monoclinic CaMnSe2O8 (C2/m), at the lattice parameters of CaMnS2O8; PBEsol; magnetization M 0.42 μB per atom
rhombohedral V6WO12 (R-3); HSEsol; magnetization M 0.63 μB per atom
cubic Hf3MnO (Pm-3m); PBEsol+SOC; magnetization M 0.51 μB per atom
Ni3AgN (Pm-3m); TM; magnetization M 0.15 μB per atom
tetragonal Co2AlSi (P4/mmm); PBEsol+SOC; magnetization M 0.28 μB per atom
trigonal RbMoSO6 (P312); HSE06; magnetization M 0.11 μB per atom
MgSc3Mn2 (P4/mmm), on the lattice of MgSc3Ru2; PBEsol+SOC; magnetization M 0.52 μB per atom
orthorhombic MgPt2Ni (Cmmm); r²SCAN+SOC; magnetization M 0.27 μB per atom